Crystal; Symmetry; System; Functional; Remark; Formation energy per atom [eV per atom]; experiment
ScGa₂AlO₆; #146; R3-ordered, unlike-pair fraction 54%; GGA-PBE; -; -2.47; -
Cs₄BiNbCl₁₂; #166; -; WC; -; -1.91; -
LaPtIn; #189; -; GGA-PBE; -; -0.98; -
V₂Cr₂W₂Si₅; #72; -; GGA-PBE; -; -0.33; -
LiFe₆Ga₄; #166; -; GGA-PBEsol; -; -0.18; -
LuYIn2O6; Imm2; -; r2SCAN+D3(BJ); -; -2.77; -
Zn8SSe4Te3; P3m1; -; LDA; doubtful: it includes the strain energy of another functional's geometry; -0.41; -
rock-salt VN; Fm-3m; -; GGA-PBEsol; -; -1.18; formation enthalpy = -218 kJ/mol, or -1.13 eV/atom (face centred cubic)
ordered In₀.₅Al₀.₅ScO₃; #146; -; MACE-MPA-0 (machine-learned potential); -; -3.02; -
Pb₃ZrTi₂O₉; #6; -; TPSS; doubtful: it includes the strain energy of another functional's geometry; -2.42; -
NaBaTiBiO₆; #216; -; GGA-PBE; -; -2.05; -
NaInF₄; #166; -; PET-MAD-S 1.6 (machine-learned potential); -; -2.90; -